Calculated properties

With r2SCAN, we obtain for 55Ta2O5–32.6TiO2–12.4GeO2 glass (mol%) (remark: a learned potential made the glass) a static relative permittivity εr of 19.6.

With r2SCAN, we obtain for 50.3SnO2–15.5In2O3–13.5Ga2O3–20.6ZnO glass (mol%) (remark: a learned potential made the glass) a static relative permittivity εr of 13.8.

With r2SCAN, we obtain for Sb25Ga14Te61 glass (remark: a learned potential made the glass) a static relative permittivity εr of 31.1.

Calculations on 53.8Ta2O5–35.4TiO2–10.8SiO2 glass (mol%) with r2SCAN (remark: a learned potential made the glass) yield a static relative permittivity εr of 19.7.

Calculations on 56.1HfO2–22.3Ta2O5–21.6Y2O3 glass (mol%) with r2SCAN (remark: a learned potential made the glass) yield a static relative permittivity εr of 19.1.

Calculations on amorphous La59Al22Ti11Nb8 oxide with r2SCAN (remark: a learned potential made the glass) yield a static relative permittivity εr of 20.0.

With r2SCAN, we obtain for amorphous La66Hf34 oxide (remark: a learned potential made the glass) a static relative permittivity εr of 23.8.

With r2SCAN, we obtain for Ge31Sb13Se39Te17 glass (remark: a learned potential made the glass) a static relative permittivity εr of 22.0.

With r2SCAN, we obtain for Ge37Si28Sb5Se30 glass (remark: a learned potential made the glass) a static relative permittivity εr of 14.3.

With r2SCAN, we obtain for amorphous Ge18S58Se24 (remark: a learned potential made the glass) a static relative permittivity εr of 6.28.

Calculations on amorphous C58Si42 at 2.608 g/cm³ with r2SCAN (remark: a learned potential made the glass) yield a static relative permittivity εr of 11.7.

Calculations on 79ZnO–21SnO2 glass (mol%) with r2SCAN (remark: a learned potential made the glass) yield a static relative permittivity εr of 14.1.